Formula  Space group  Theory  Remark  Result  experiment
C8H4P2  P21/c  HSE06+D3  doubtful  electron band mass 1.37 m0  -
AlPO4  P6222  DD-RSH-CAM  -  calculated electronic band gap 10.79 eV  AlPO4 (phase not stated): optical gap 8.1 eV
Ca3Cu2Cd2P4  P-3m1  r2SCAN  without LO-TO splitting  highest Γ-point phonon frequency 290 cm-1  -
Cd3MgS2Se2  Cmmm  LDA  -  calculated electronic band gap 0.00 eV  -